ordered Cd0.6Hg0.4Se (R3m, rhombohedral), +1% biaxial strain in the (10-10) plane / HSE06 / calculated smallest direct gap: 0.609 eV
ordered HgS0.5Se0.5 (Pmm2, orthorhombic) / PET-MAD-S 1.6+D3(BJ) (machine-learned potential) / volume: 27 Å³ per atom
PbB2HfSe6 (R-3, rhombohedral) / SCAN+rVV10 / formation energy: -0.5 eV per atom
HfMg2S3O (Cm, monoclinic) / r2SCAN / formation energy: -2.0 eV per atom
CdZn3Se3Te (P3m1), +1.5% uniaxial strain along [11-20] / B1WC / calculated smallest direct gap: 0.629 eV
MoAl (Pmma), on the lattice of MoPt / revTPSS / density of states within about 0.2 eV of the Fermi level: 0.566 states/eV per atom / mean Fermi velocity: 5.402 10⁵ m/s
Ga4N3Sb (Pm, monoclinic) / r2SCAN / mean distance from the Ga site to its first shell of neighbours: 2.004 Å
SnPd4 (Cmmm, orthorhombic) / HSE06 / density of states within about 0.2 eV of the Fermi level: 0.289 states/eV per atom / shear modulus (Hill average): 38.07 GPa / Young's modulus (Hill average): 104.7 GPa / Poisson's ratio (Hill average): 0.375 / longitudinal speed of sound in a polycrystal: 4.281 km/s / transverse speed of sound in a polycrystal: 1.915 km/s